Calculations on conduction electrons in InAsSe₃ in #36 with HSE06+SOC yield a maximum power factor per unit relaxation time (PF/τ) at 300 K of 10 ×10¹⁰ W/(m K² s), a maximum power factor per unit relaxation time (PF/τ) at 600 K of 34 ×10¹⁰ W/(m K² s) and a maximum power factor per unit relaxation time (PF/τ) at 900 K of 62 ×10¹⁰ W/(m K² s).
With HSE06+SOC, we obtain for conduction electrons in WSrBa₂O₆ in #12 a maximum PF/τ at 300 K with a Seebeck coefficient of at least 100 μV/K in magnitude of 12 ×10¹⁰ W/(m K² s).